Crystal & Case & Theory & Remark & Result \\
\hline
H2SO5-induced Ge–Ge bond oxidation in a GeH2(OH)-GeH3 cluster modeling elemental Ge under aqueous conditions & 3 additional explicit water molecules, 1 M preassociated etchant, stepwise oxidation & ωB97M-V/SMD//B3LYP-D4 & this method missed its lab check; probably too high, as this functional overestimates saddles with a long O-O bond & electronic energy of the third transition state relative to the separated reactants (2 Ge-O bonds form, Ge-Ge breaks, O-O breaks and H transfer) 71.4 kJ/mol \\
hydrolytic scission of the Si–O linkage of Si(NH2)(OH)2-OSiH3, a molecular model of silicon oxynitride, facilitated by H3PO4 in aqueous medium & 3 added explicit waters, c(etchant) = 1 mol/L, along the associative path & ωB97M-V/SMD//B3LYP-D4 & this method missed its lab check; no saddle was found, so a constrained structure stands in for it & electronic energy at the third saddle point (breaking Si···O bond, transfer of H) with the separated reactants taken as zero -37.4 kJ/mol \\
the aqueous cleavage of the Ta-O bond of TaO(OH)2-OTaO(OH)2 (a cluster model of Ta2O5) by HF2⁻ & no further explicit waters, etchant at 1 mol/L, a path on which the metal first binds the new group & ωB97M-V/SMD//B3LYP-D4 & this method missed its lab check; no saddle was found, so a constrained structure stands in for it; includes the metal's uptake of water; the metal may hold too few waters; with so few waters the separated reactants lie too high, so the etchant seems too reactive; forms with a further bridge, which can be much lower, were left out & ΔE(TS3, Ta–O cleavage) relative to isolated reactants -116.3 kJ/mol \\
NH3-assisted hydrolysis of the Si–N bond in the silicon nitride cluster model Si(NHSiH3)(NH2)2-NH2 in aqueous solution & 3 added explicit waters, c(etchant) = 1 mol/L, along the associative path & ωB97M-V/SMD//B3LYP-D4 & this method missed its lab check & ΔE(TS3, Si–N cleavage) relative to isolated reactants -66.5 kJ/mol; electronic energy ΔE of the product complex referenced to the free reactants -105.5 kJ/mol \\
H3O⁺-assisted hydrolysis of Si(OH)3–CH3 (a cluster mimicking low-k organosilica) at the Si–C bond in water & 6 additional explicit water molecules, 1 M etchant, dissociative pathway & ωB97M-V/SMD//B3LYP-D4 & this method missed its lab check; no saddle was found, so a constrained structure stands in for it; probably too high, as the hydronium must stay beside the bond & electronic energy of the third transition state relative to the separated reactants (Si-O forms and 3 H transfers) 96.9 kJ/mol \\
aqueous-phase Si–N bond cleavage by H2O in the silicon nitride model cluster SiF3-NHSiH3 & 1 extra explicit H2O, pure water, associative mechanism & ωB97M-V/SMD//B3LYP-D4 & this method missed its lab check; no saddle was found, so a constrained structure stands in for it & ΔE(TS3, Si–N cleavage) relative to isolated reactants -43.8 kJ/mol \\
the aqueous cleavage of the Si-Sb bond of SiF3-SbH2 (a cluster model of antimony-doped silicon) by HF2⁻ & 3 further explicit waters, etchant at 1 mol/L, associative path & ωB97M-V/SMD//B3LYP-D4 & this method missed its lab check; the vibrations don't confirm a saddle & ΔE(TS3, Si–Sb cleavage) relative to isolated reactants -65.2 kJ/mol \\